crystal	space group	system	theory	ionization potential (IP) [eV]
RbY2TlS4	P-6m2	(11-20) surface, 6.0 Å film	HISS	4.79